[DFT (PBEsol)] InGa₂As₂Sb in Imm2, biaxially strained by +2% in the (001) plane: longest center-to-vertex distance in the Sb coordination polyhedron = 2.771 Å, lattice strain Δd/d0 of the (001) planes = -1.973 %
[DFT (PBEsol)] Sb₂O₃ in Pccn, biaxially strained by +1.5% in the (001) plane: longest center-to-vertex distance in the Sb coordination polyhedron = 2.065 Å, lattice strain Δd/d0 of the (001) planes = -0.198 %
[DFT (PBEsol)] ordered AlAs₀.₈₇₅Sb₀.₁₂₅ in Pm, biaxially strained by -1% in the (001) plane: longest center-to-vertex distance in the Sb coordination polyhedron = 2.630 Å, lattice strain Δd/d0 of the (001) planes = 0.848 %
[DFT (PBEsol)] InGa₂Sb₃ in Imm2, biaxially strained by +2% in the (001) plane: longest center-to-vertex distance in the Sb coordination polyhedron = 2.838 Å, lattice strain Δd/d0 of the (001) planes = -2.028 %
[PBE+D3(BJ)] BiSb3Se2Te4 in Cm, +2.25% uniaxial strain along [010]: longest center-to-vertex distance in the Sb coordination polyhedron = 3.129 Å, avg. transverse strain εT = -0.754 %
[DFT (PBE)] In₃As₂Sb in Imm2, ε_[100] = -2%, uniaxial: longest center-to-vertex distance in the Sb coordination polyhedron = 2.860 Å, avg. transverse strain εT = 0.525 %
[DFT (PBEsol)] BiSbSTe₂ in Pm, biaxially strained by +0.75% in the (001) plane: longest center-to-vertex distance in the Sb coordination polyhedron = 2.744 Å, lattice strain Δd/d0 of the (001) planes = -0.941 %
[DFT (PBEsol)] Ni₃Sn₂Sb₂ in C2/m, biaxially strained by -2% in the (100) plane: longest center-to-vertex distance in the Sb coordination polyhedron = 2.777 Å, lattice strain Δd/d0 of the (100) planes = 2.300 %